MnHfF6 in Fm-3m; r²SCAN; energy of formation: -3.64 eV/atom
Ge3Si4 in R-3m; HSE06; computed smallest direct gap: 1.643 eV
ZrV2O4 in Imma, on the lattice of TiV2O4; r²SCAN (remark: without LO-TO splitting); top optical phonon: 761 cm-1
Ti3Co2Ir3 in P-62m, -2.4% uniaxial strain along [0001]; HISS; volume: 13.2 Å³/atom